Within HSE06 on r2SCAN geometries, an O atom (bonded to 3 In and 1 Zn; 2.78 Å from the defect) at interstitial H (charge -1; as a hydroxyl; nearest metals In at 2.3 Å, In at 2.4 Å, In at 2.4 Å, In at 2.8 Å and In at 2.9 Å) in amorphous In-Ga-Zn oxide (In:Ga:Zn = 3:1:2) (remark: such values missed their lab check; a learned potential made the glass; it may ionize in a larger cell; metals trap two of the electrons, and in HSE06 such forms are almost never as stable as charge +1) is found to have a quadrupole coupling C_Q of ¹⁷O of -2.64 MHz.
Within r2SCAN with semicore states, an O atom (bonded to 2 Ga and 1 Zn at 1.85 to 1.94 Å) in amorphous In-Ga-Zn-O (In:Ga:Zn = 1:4:1) (defect-free, quenched sample 2) (remark: such values missed their lab check; a learned potential made the glass) is found to have a quadrupole coupling C_Q of ¹⁷O of 4.23 MHz.
An O atom (bonded to 2 Ga and 2 Zn; 3.78 Å from the defect) at interstitial H (charge +1; as a hydroxyl; nearest metals Ga at 2.4 Å, Ga at 2.6 Å, Zn at 2.7 Å, Zn at 2.9 Å and In at 3.2 Å) in low-density non-crystalline InGaZnO4 (mass density 4.75 g/cm³) was studied in HSE06 on r2SCAN geometries (remark: such values missed their lab check; a learned potential made the glass), where its quadrupole coupling C_Q of ¹⁷O equals -3.25 MHz.
Within HSE06 on r2SCAN geometries, an O atom (bonded to 3 In and 1 Ga; 2.51 Å from the defect) at an O vacancy (charge 0; the missing O was bonded to 3 In; nearest metals In at 1.7 Å, In at 1.9 Å, In at 2.6 Å, Ga at 3.4 Å and Ga at 3.5 Å) in a-In-Ga-O (cation ratio In:Ga = 1:1) (remark: such values missed their lab check; a learned potential made the glass) is found to have a quadrupole coupling C_Q of ¹⁷O of -2.27 MHz.